When ZrTi2GeO8 in No. 2 is calculated with GGA-PBE, the ΔEf is -2.7 eV atom⁻¹.

We ran HSE on gallium monoarsenide (GaAs) and found that its calculated lowest direct band-gap energy E_dir is 1.031 eV. Experimentally, it has a band gap of 1.43 eV (sphalerite, at Γ).